Crystal	Space group	System	Theory	Remark	Result
an O vacancy near the interface of Hf0.5Zr0.5O2/SiO2 on Si(001)	-	4.6 Å into the amorphous Hf0.5Zr0.5O2 from interface 2, the first interface of SiO2 with Hf0.5Zr0.5O2, at a site bonded to 2 Hf + 1 Zr	TASK	one site in one model; a metastable level in HSE06; a nearby site is lower; a lower state of another sort isn't counted; not converged with the cell's size; the same calculation in HSE06 missed its lab check	trap energy E$_T$ − E$_V$ for the +1/0 transition, referenced to the Si valence band 0.89 eV
a-In-Zn-O (cation ratio In:Zn = 1:2)	-	In atom (bonded to 4 O and 1 H; to 5 O without the defect; 1.83 Å from the defect) at interstitial H (charge -1; as H on metal; nearest metals Zn at 1.6 Å, In at 1.8 Å, Zn at 2.3 Å, Zn at 3.3 Å and In at 3.4 Å)	DFT (r2SCAN)	such values missed their lab check, which had only other elements; a learned potential made the glass; usually not the lowest form at this charge	C_Q (e²qQ/h) of ¹¹⁵In -194 MHz; EFG asymmetry parameter η 0.85
gaseous BMe2(Me-amd)	-	name: (N,N'-dimethylacetamidinato)dimethylborane	binary-encounter-Bethe (BEB) theory on G0W0 levels//ωB97X-D3(BJ)	not checked against measurements	total electron-impact ionization cross section at 70 eV 24.6 Å²; total electron-impact ionization cross section at 100 eV 23.8 Å²; total electron-impact ionization cross section at 200 eV 18.8 Å²; total electron-impact ionization cross section at 500 eV 10.9 Å²; total electron-impact ionization cross section at 1000 eV 6.62 Å²
polar Pca2₁ phase of HfO$_2$ with 12.5 cat.% La and compensating vacancies on 3.12% of O sites	-	(001) film at +2% biaxial strain, one quasi-random Hf28La4O62 cell, uniform polarization reversal with oxygen crossing the cation planes, through Pbcm	DFT (r2SCAN)	not checked against measurements; the polar phase is strongly distorted; includes an atom's hop to another site	ferroelectric switching energy barrier 184.7 meV per formula unit; energy of the polarization-reversed state with respect to the starting state, for a fixed dopant arrangement 45.0 meV per formula unit; ½ΔP on switching, c-axis component 79.4 μC/cm2
hexagonal vanadium mononitride	P$\bar{6}$m2, #187	In$_{\mathrm{N}}$ center, rich limits set by the pure elements or spontaneous vacancies, ignoring other compounds	DFT (r2SCAN)	not checked against measurements; a structure wasn't relaxed in its final electronic state	solution energy of In under V-rich conditions, relative to bulk In 10.83 eV; solution energy of In under N-rich conditions, relative to bulk In 13.54 eV
dissociation step Zn(C$_2$H$_5$)$_2$(ad) → Zn(C$_2$H$_5$)(ad) + C$_2$H$_5$(ad) on Ru(0001) precovered with 4.9 × 10¹⁴ C$_2$H$_5$/cm²	-	1.02 nm² cell	r²SCAN+rVV10//rev-vdW-DF2	the same calculation in rev-vdW-DF2 missed its lab check on clean surfaces' barriers; an adsorbed state may be short-lived; the layer has a lower arrangement that the search missed; the search may have missed a lower arrangement of the layer; no saddle, as the path falls straight to the products	E$_a$ along the proposed path (from the adsorbed reactant) 0.14 eV
reaction of the SiCN model cluster Si(CH$_3$)(OH)$_2$-NHSiH$_3$ with HF$_2$⁻ and NH$_4$⁺ in water that breaks the Si–N bond	-	3 further explicit waters, etchant at 1 mol/L, its parts already together, associative path	LC-ωPBE-D3(BJ)/SMD//B3LYP-D4	this method missed its lab check	G(reactant complex) − G(separated reactants) at 25 °C 27.1 kJ/mol; G$_{rel}$ of the 1st TS (forming Si–F bond, 25 °C, zero at separated reactants) 60.8 kJ/mol; relative free energy ΔG of the adduct IM1 at 25 °C (separated reactants taken as zero) 54.5 kJ/mol; G$_{rel}$ of the 2nd TS (H transfer, 25 °C, reference: reactants at infinite separation) 57.8 kJ/mol; free energy of intermediate 2 (an adduct) with respect to the isolated reactants at 25 °C 17.8 kJ/mol; Gibbs free energy of the product complex relative to the separated reactants at 25 °C -21.6 kJ/mol
amorphous In-Ga-Zn oxide (In:Ga:Zn = 1:3:2)	-	O atom (bonded to 2 Ga and 2 Zn; 3.22 Å from the defect) at an O vacancy holding one H (charge -1; as H on metal; the missing O was bonded to 2 Ga and 1 Zn; nearest metals Ga at 1.5 Å, Ga at 1.6 Å, Zn at 2.0 Å, Ga at 3.5 Å and Zn at 3.5 Å)	LAK on r²SCAN geometries	such values missed their lab check; a learned potential made the glass; metals trap two of the electrons, and in HSE06 such forms are almost never as stable as charge +1	¹⁷O quadrupolar coupling constant C_Q 2.13 MHz
fourth transition state in the aqueous cleavage of the Si-O bond of SiF3-OSi(OSiH3)3 (a cluster model of SiO2) by water (helped by H3PO4)	-	3 further explicit waters, etchant at 1 mol/L, associative path; at this point: Si-O breaks	ωB97M-V/SMD//B3LYP-D4	-	Wiberg bond index of the Si–O bond to the leaving group 0.24; IAO atomic charge at the Si centre 2.06 e; partial charge on the leaving oxygen from intrinsic atomic orbital analysis -0.87 e
amorphous indium gallium zinc oxide with an atomic ratio of In:Ga:Zn = 3:2:1	-	Zn atom (bonded to 4 O at 1.93 to 2.06 Å), defect-free, quenched sample 4	r²SCAN with semicore states	such values missed their lab check; a learned potential made the glass	⁶⁷Zn quadrupole coupling constant (C_Q) 22.1 MHz
germanium-I	-	C$_{\mathrm{Ge}}$-N$_{\mathrm{Ge}}$ pair, at the measured lattice, charge 0, spin 1/2, about C3v symmetry, nucleus: Ge with 4 Ge at 2.44 to 2.45 Å, 6.4 Å from the atom with the most spin, mean of 3 alike	DD-PBE0 on HSE06 geometries	-	integrated spin magnetization in the atom's Voronoi volume 0.010 electrons
otherwise H-saturated Si(110) surface	-	band of the bend of GeH bonded to Ge and two Si (2 modes per cell) at the reacting site before the step Br* + H* → HBr(g) (at two bonded surface atoms (Ge-Br and Ge-H)), 1.3 nm² cell	r²SCAN+rVV10	-	intensity-weighted mean harmonic frequency 573 cm⁻¹; harmonic wavenumber ν̃ of the deuterated analogue (D instead of H) 411 cm⁻¹
monoclinic HfO2	P21/c	Ba on Hf's site next to a vacancy of O, on the O site with 3 Hf neighbours at a mean 2.08 Å, net spin 1 μB at charge +1 and 0 μB at charge 0	DFT (r2SCAN)	one charge is never the lowest (negative U); from an extrapolated curve; such values missed their lab check	lattice relaxation energy in charge state +1, starting from the relaxed structure of charge state 0 0.65 eV; S$_{HR}$ in charge state +1, from the geometry of charge state 0 20
Ge at the coincidence interface of Ru(0001) with Si-terminated 3C-SiC(111)	-	one solute atom per 0.76 nm², matched at 4:3 surface cells, rotated by 30°, SiC strained by 1.4% and 1.4%	DFT (r2SCAN)	not checked against measurements; an idealized interface, with no sites tried inside the SiC; includes a transfer of charge that parted faces wouldn't have	solute free-surface segregation energy, SiC fracture surface vs bulk Ru substitutional site (negative if favourable) -1.42 eV
fivefold-coordinated site on CrF$_3$(01$\bar{1}$2)	-	reaction Cr* + F* + SiCl4(g) → CrCl* + SiFCl3(g) at a top Cr atom (originally bonded to 5 F), 1.27 nm² cell	RPBE//r²SCAN+rVV10	not checked against measurements; a state may be metastable	ΔE of ligand uptake -0.36 eV
F dopant at the O site of amorphous Ga-Zn-O with cation ratio Ga:Zn = 1:2	-	at an O site originally bonded to Ga at 1.87 Å, Zn at 1.99 Å, Zn at 2.20 Å, Zn at 2.21 Å	DD-PBE0	a learned potential made the glass; not checked against measurements; one site in one model	Fermi level, counted upwards from the conduction band minimum, at which the ion takes two electrons and parts into a neutral O vacancy and a distant ion (charge +1) -0.47 eV
the reaction W(CH3)6* → W(CH2)(CH3)5* + H* on Si-terminated tetragonal WSi2(112) precovered with 4.8 CH3 per nm²	-	1.24 nm² cell	optB88-vdW//rev-vdW-DF2	the same calculation in rev-vdW-DF2 missed its lab check on clean surfaces' barriers; a lower path, on which other bonds change too, may exist	activation barrier relative to the adsorbed reactant 2.24 eV; TS energy vs. gas-phase reactant 1.74 eV
reaction Si$_3$H$_8$* → SiH$_3$SiH$_2$SiH$_2$* + H* on Si-terminated tetragonal MoSi$_2$(112) precovered with 4.0 PF$_3$ per nm²	-	1.24 nm² cell	RPBE//rev-vdW-DF2	the surface itself rearranges; the layer rearranges into a lower form than its reference; an adsorbed state may be short-lived; the layer has a lower arrangement that the search missed; counts from the reactant's rearranged layer; the top may be too high, as its layer is in a higher form than the reactant's; the search may have missed a lower arrangement of the layer; the reactant is unbound in this method, so this means little	activation barrier relative to the adsorbed reactant 0.49 eV
pristine (100) facet of Cu	-	ordered monolayer of the alkyne C8H6 (R-C≡CH → RCC* + ½ H2, R = phenyl), 5.26 molecules per nm², 2 per cell	rev-vdW-DF2	this kind of calculation missed its lab check; such tilts were far too large	avg. tail tilt vs. surface normal 15 deg
α-quartz SiO2	P3221	C on Si's site next to a vacancy of O, net spin 0 μB at charge +2 and 1 μB at charge +1, in a metastable form at charge +2	HISS	one charge is never the lowest (negative U); one vibration describes it poorly; such values missed their lab check	S$_{HR}$ in charge state +2, from the geometry of charge state +1 61; ħω_eff, charge state q = +2, along the +2/+1 configuration coordinate 36 meV; S$_{HR}$ in charge state +1, from the geometry of charge state +2 57; ħω_eff, charge state q = +1, along the +2/+1 configuration coordinate 51 meV; photoluminescence linewidth at 0 K for recombination of a valence-band hole with the defect in charge state +1 0.78 eV
amorphous indium gallium zinc oxide with an atomic ratio of In:Ga:Zn = 2:1:2	-	Zn atom (with a share of the trapped electrons; neighbours O at 1.95, 2.01 and 2.07 Å; nearest metal Ga at 2.41 Å; 1.89 Å from the defect) at an O vacancy holding one H (charge -1; as H on metal; the missing O was bonded to 1 In, 1 Ga and 1 Zn; nearest metals Ga at 1.8 Å, Zn at 1.9 Å, Zn at 2.5 Å, In at 2.7 Å and Ga at 3.6 Å)	DFT (r2SCAN)	such values missed their lab check; a learned potential made the glass; it may ionize in a larger cell; metals trap two of the electrons, and in HSE06 such forms are almost never as stable as charge +1	⁶⁷Zn quadrupole coupling constant (C_Q) -19.0 MHz; EFG asymmetry parameter η 0.52
amorphous indium gallium zinc oxide with an atomic ratio of In:Ga:Zn = 1:4:1	-	O atom (neighbours Ga at 1.84 Å (which has 4 O), Ga at 1.87 Å (5 O), In at 2.19 Å (5 O)), defect-free, quenched sample 4, 1 eV broadening, energy scale calibrated to ZnO's measured peak	r²SCAN with half a core hole	not checked against measurements; a learned potential made the glass	O K-edge absorption cross section at the 1st of 4 peaks 0.97 Mb; absolute height of the 2nd of 4 peaks in the oxygen K-edge absorption spectrum 0.99 Mb; σ$_{abs}$ at the 3rd of 4 O K-edge peaks 0.78 Mb; cross section at the 4th of 4 maxima in the O K-edge XANES 0.49 Mb
cubic indium(III) oxide	-	N$_{\mathrm{O}}$-Zn$_{\mathrm{In}}$ pair, charge +2, spin 1, on the In site with 6 O at a mean 2.19 Å, about C1 symmetry, nucleus: O with 1 N at 1.26 Å, 1.26 Å from the atom with the most spin	DD-PBE0 on HSE06 geometries	-	Fermi contact hyperfine coupling a$_{iso}$ of ¹⁷O -25.8 MHz; anisotropic part b of the ¹⁷O hyperfine interaction (A∥ = a$_{iso}$ + 2b) 26.2 MHz; nuclear quadrupole coupling constant of ¹⁷O -7.43 MHz; integrated spin magnetization in the atom's Voronoi volume 0.575 electrons
hexagonal molybdenum monocarbide	P$\bar{6}$m2, #187	rhodium diffusion by exchange with a vacancy, on Mo's site, paired with a vacancy of Mo, rich limits set by the pure elements or spontaneous vacancies, ignoring other compounds	DFT (r2SCAN)	this method missed its lab check; diffusion in real samples may be far faster	diffusion activation energy at the equilibrium vacancy concentration under Mo-rich conditions 8.79 eV; diffusion activation energy at the equilibrium vacancy concentration under C-rich conditions 8.36 eV